Simulation summary

| Compound | Space group | System | Method | Remark | Result |
|---|---|---|---|---|---|
| dissociation of adsorbed IrCl₂ into adsorbed IrCl and an adsorbed Cl atom on Si-terminated IrSi(011) (axes b < a < c) | - | - | r2SCAN+rVV10//rev-vdW-DF2 | this method puts whole depositions too far uphill | reaction energy at infinite separation of the adsorbed species -0.59 eV |
| ordered Ge₀.₂₅Si₀.₇₅ | #115 | N_Ge, chemically ordered alloy | DD-RSH-CAM | this method missed its lab check | q_max (stable charge states) 1 e; lower end of the stable charge-state range -1 e |
| gaseous Mo(OH)5 | - | - | PBE0-D3(BJ) | - | magnitude of the dipole moment 1.46 D; orbital energy of the HOMO -6.71 eV; calculated HOMO–LUMO gap 4.44 eV; E_ZPVE 183.0 kJ/mol; S°(298 K) 392 J/(mol K); harmonic frequency of the strongest IR band 676 cm^-1 |
| isolated Cl⁰–Ta⁰ atom pair | - | state: lowest found, energy reference: free atoms | scalar-relativistic r2SCAN | not checked against measurements | energy relative to the separated atoms at R = 0.3 Å 7247.3 eV; energy relative to the separated atoms at R = 0.35 Å 4840.0 eV; energy relative to the separated atoms at R = 0.4 Å 3349.3 eV; energy relative to the separated atoms at R = 0.45 Å 2357.8 eV; energy relative to the separated atoms at R = 0.5 Å 1686.9 eV; energy relative to the separated atoms at R = 0.6 Å 921.3 eV |
| zirconium diboride | #191 | AlB₂ prototype, fully relaxed shear in the (101̄0)[0001] slip system | r²SCAN | - | shear-induced dilatation at 1.4% shear strain 0.0 %; shear-induced dilatation at 3.5% shear strain 0.1 %; shear-induced dilatation at 7% shear strain 0.5 %; shear-induced dilatation at 10.5% shear strain 1.1 %; shear-induced dilatation at 14% shear strain 2.0 %; shear-induced dilatation at 17.5% shear strain 3.1 % |
| a-Al₂O₃ slab with 7.2 surface OH per nm² | - | MoO2Cl2 adsorbed on a full inhibitor layer of butylamine (bound by BuNH2 + OH* → C4H10N* + H2O; 3.6 per nm²), 1.11 nm² periodic slab model | ωB97M-V//r2SCAN+rVV10 | not checked against measurements; one patch of a glass that a learned potential made; the slab has a lower form | ΔE_ads for the molecularly adsorbed state (negative = stable) -1.02 eV |
| β-ZrF4(100) | - | reaction Zr* + F* + H(Me2amd)(g) → Zr(Me2amd)* + HF(g) (Me2amd = N,N'-dimethylacetamidinate) at a top Zr atom (originally bonded to 6 F), 1.54 nm² cell | rev-vdW-DF2//r2SCAN+rVV10 | not checked against measurements | energy change on ligand uptake -0.18 eV |
| ruthenium monosilicide | #221 | - | r²SCAN | - | Bader charge of Ru (on the site beside 8 Si and 6 Ru) -0.82 e; Bader charge of Si (on the site beside 8 Ru and 6 Si) 0.82 e |
| gas-phase reaction Pt(C5Me5)Me3 → PtMe3 + C5Me5 | - | - | a collision-limit estimate on ωB97M(2)//PBE0-D3(BJ) | not checked against measurements; far from the other functionals | log10 of an upper bound on the high-pressure rate constant in s⁻¹ at 200 °C -17.8; log10 of an upper bound on the high-pressure rate constant in s⁻¹ at 300 °C -11.0; log10 of an upper bound on the high-pressure rate constant in s⁻¹ at 400 °C -6.2 |
| 2H-MoSe2 (P63/mmc) with Nb on 3.12% of the Mo sites (5.0×10²⁰ cm⁻³) | - | bulk layered crystal, periodic array of neutral dopants, at the undoped r2SCAN+rVV10 lattice, no spin-orbit coupling | TASK on r2SCAN+rVV10 geometries | not checked against measurements | ΔE_VBM (doped minus undoped, host cores aligned) 0.059 eV; unfolded spectral weight of the valence band maximum 96 %; Nb contribution to the valence band maximum 3.0 %; change in CBM energy due to doping, with the host atom cores as reference 0.023 eV; Bloch character retained by the conduction band edge 98 %; Nb-projected weight of the conduction-band edge 0.5 % |
| O vacancy near the Al₂O₃/4H-SiC(0001) interface | - | 5.3 Å into amorphous Al₂O₃ from interface 2 (C face, (0001̄), of 4H-SiC), site bonded to 3 Al | r²SCAN | one site in one model; a metastable level in HSE06; a lower structure may be missing; the same calculation in HSE06 missed its lab check | defect level (+2/+1) above EV of 4H-SiC 2.17 eV |
| gas-phase reaction Ca(acac)2 + H2O → Ca(OH)(acac) + Hacac | - | acac: acetylacetonato | ωB97M-V//PBE0-D3(BJ) | not checked against measurements | enthalpy of reaction at 298 K 126.5 kJ/mol; Gibbs energy change on reaction at 298 K and 1 bar 111 kJ/mol; Gibbs energy change on reaction at 500 K and 1 bar 100 kJ/mol; Gibbs energy change on reaction at 700 K and 1 bar 88 kJ/mol |
| the reaction CHC(CF3)O* → CF3CO* + CH* on Ir(211) | - | - | rev-vdW-DF2 | not checked against measurements | reaction energy at infinite separation of the adsorbed species -0.52 eV |
| amorphous In-Ga-Zn oxide (In:Ga:Zn = 1:1:4) | - | Zn atom (neighbours O at 2.02, 2.02, 2.03, 2.14 and 2.33 Å; nearest metal Zn at 2.83 Å), defect-free, quenched sample 1 | r²SCAN | not checked against measurements; a learned potential made the glass | initial-state chemical shift of the Zn 1s binding energy from its mean in the defect-free film 0.02 eV |
| antipolar Pbca Hf₀.₅Zr₀.₅O₂ co-doped with 3.12% Gd and 3.12% Sc on the cation sublattice and charge-compensated by 1.56% vacancies on the O sublattice | - | stress-free, Hf₁₅Zr₁₅GdScO₆₃ SQS supercell, one configuration | LDA | not checked against measurements | short lattice constant of the pseudocubic cell 4.974 Å; intermediate pseudo-cubic cell parameter 5.036 Å; largest pseudocubic lattice parameter 5.197 Å |
| the gas-phase dissociative ionization e⁻ + Te(SH) → Te⁺ + SH + 2 e⁻ | - | - | r2SCAN-D4//ωB97X-D3(BJ) | not checked against measurements | thermodynamic energy threshold E_thr at 0 K 11.39 eV |
| alpha-quartz SiO2 | P3221 | C on Si's site | DD-RSH-CAM | - | spectral width of the emission at room temperature (e⁻ capture, initial q = +1) 1.17 eV |
| gas-phase ion-pair formation e⁻ + Te(iPr)Cl → TeCl⁻ + iPr⁺ + e⁻ | - | - | r2SCAN-D4//ωB97X-D3(BJ) | not checked against measurements | thermodynamic energy threshold E_thr at 0 K 7.06 eV |
| β-silicon nitride | #176 | Siᵢ, charge +3, spin 1/2, about Cs symmetry, nucleus: N with 4 Si at 1.77 to 1.93 Å, 1.93 Å from the atom with the most spin, mean of 2 alike | r2SCAN on HSE06 geometries | in a test radical the isotropic part was over 25% off the all-electron value | isotropic ¹⁴N hfcc 3.98 MHz; ¹⁴N dipolar HFCC A_dip (A∥ = A_iso + 2A_dip) 1.31 MHz |
| Ru | P63/mmc | jump of one solute Zr atom into a neighboring Ru vacancy, 2.7 Å jump with fractional vector 1, 1, 0 | r2SCAN + a wind-force scattering model | this method missed its lab check; its sign is often wrong in transition metals | electron-wind coefficient K = Z*_wind ρ for current along the jump (negative for a push along the electron flow) 57 μΩ·cm |
| BaPt₅ | #191 | after r2SCAN structural relaxation | r2SCAN + spin-orbit coupling + Boltzmann transport with a constant relaxation time | the same calculation in r2SCAN missed its lab check on Hall coefficients for a constant mean free path; the mean Hall coefficient's sign depends on the scattering that is assumed; may not be converged | weak-field ordinary Hall coefficient at 295 K with the magnetic field along the a axis 0.125 ×10⁻¹⁰ m³/C; normal Hall coefficient at 295 K in a weak magnetic field parallel to c (negative for n-type conduction) 2.38 ×10⁻¹⁰ m³/C; directional mean of the ordinary Hall coefficient for ωcτ ≪ 1 at 295 K (RH < 0 for electrons) 0.877 ×10⁻¹⁰ m³/C |
| amorphous In-Ga-Zn-O (In:Ga:Zn = 3:1:2) | - | Zn atom (neighbours O at 1.95, 1.98, 1.99 and 2.48 Å; H at 1.77 Å; nearest metal Zn at 2.89 Å; 1.77 Å from the defect) at interstitial H (charge -1; as H on metal; nearest metals Zn at 1.8 Å, In at 1.9 Å, Zn at 2.5 Å, In at 2.7 Å and Ga at 3.3 Å) | r²SCAN | not checked against measurements; a learned potential made the glass; usually not the lowest form at this charge; includes a lasting rearrangement of the glass; without the cell's charged background, about 0.2 eV higher per unit of positive charge; with the core hole its sign may differ | initial-state chemical shift of the Zn 1s binding energy from its mean in the defect-free film 0.28 eV; initial-state zinc 1s core-electron binding energy minus that of the same atom without the defect 0.38 eV |
| the reactant complex of the gas-phase ligand exchange WCl5 + Zn(C2H5)2 → W(C2H5)Cl4 + Zn(C2H5)Cl | - | doublet | ωB97X-D3(BJ) | - | r_W–Cl (bond cleaved in the reaction) 2.31 Å; Mayer bond index of the W-Cl bond that the reaction cleaves 1.02; r_Zn–C (bond cleaved in the reaction) 1.97 Å; Mayer bond index of the Zn-C bond that the reaction cleaves 0.96; W–C separation for the bond created by the reaction 3.95 Å; W–C Mayer BO (bond made in the reaction) 0.02 |
| an interstitial H2 molecule in amorphous In-Ga-Zn oxide (In:Ga:Zn = 2:1:1) | - | mean over sites beside voids | HSE06 (relaxed in HSE06) | a learned potential made the glass; not checked against measurements | lowest single-hop Ea (H₂ → metal–H + OH, q = 0) 0.53 eV; minimum activation energy for a single H₂ diffusion jump in the 0 charge state 0.97 eV |
| gas-phase dissociative ionization e⁻ + GaF3(OMe2) → GaF3 + Me2O⁺ + 2 e⁻ | - | - | ωB97M-V//ωB97X-D3(BJ) | not checked against measurements | thermodynamic energy threshold E_thr at 0 K 11.03 eV |
| a-In-Zn-O (cation ratio In:Zn = 1:1) | - | Zn atom (bonded to 4 O at 1.92 to 2.12 Å), undefected host, quenched structure no. 4 | r²SCAN | such values missed their lab check; a learned potential made the glass | ⁶⁷Zn quadrupole coupling C_Q (eQV_zz/h) 23.1 MHz; electric-field-gradient (EFG) asymmetry η 0.73 |
| GeNiPt₂ | #69 | structure optimized with r2SCAN, axes chosen so that c > b > a | HSE | - | Sharvin conductance per unit area through the (111) plane 0.155 ×10¹⁵ S/m² |
| wurtzite GaN | P63mc | vacancy of N next to interstitial H, charge 0 | r²SCAN | the vacancy's electrons may be shared out unevenly | Ga Bader charge averaged over 2 atoms located 1.8 Å from the center of the defect 1.51 e; Ga Bader charge averaged over 2 atoms located 2.2 Å from the center of the defect 1.08 e; N Bader charge averaged over 4 atoms located 2.9 Å from the center of the defect -1.60 e; Bader charge of one Ga atom 2.9 Å from the defect center 1.62 e; Bader charge of one N atom 3.1 Å from the defect center -1.59 e; N Bader charge averaged over 2 atoms located 3.2 Å from the center of the defect -1.60 e |
| diffusion of the Si vacancy in bulk Pnma NiSi | - | - | rev-vdW-DF2 | the same calculation in r2SCAN missed its lab check | migration energy (Em) 0.93 eV |
| the gas-phase dissociative ionization e⁻ + SnHBr3 → SnBr3⁺ + H + 2 e⁻ | - | - | B2GP-PLYP-D3(BJ)//ωB97X-D3(BJ) | not checked against measurements | thermodynamic energy threshold E_thr at 0 K 10.93 eV |
| Si₂N₂O glass | - | reaction Si-N + NH3 → Si-NH2 + H-N of one molecule with one Si-N bond, one site picked for a low TS (d(Si–N) = 1.79 Å, CN(attacked Si) = 4 N, CN(leaving N) = 3 Si, ∠Si–N–Si = 93° and 156° to the bond), product | r2SCAN+rVV10 | a learned potential made the glass | leaving-group distance d(Si–N_lg) at the attacked Si 2.75 Å; distance from the molecule-derived N to the attacked Si site 1.70 Å; d(N_molecule–H_transferred) 3.42 Å; separation between the departing nitrogen and the hydrogen being transferred 1.02 Å |
| W (110), bare | - | MoCl5 adsorbed on a full inhibitor layer of 1,2,4-triazole (bound by triazole → C2H3N3*; 2.7 per nm²), less one molecule per cell,, 1.48 nm² periodic slab model | rev-vdW-DF2//r2SCAN+rVV10 | not checked against measurements | ΔE_ads for the molecularly adsorbed state (negative = stable) -6.20 eV |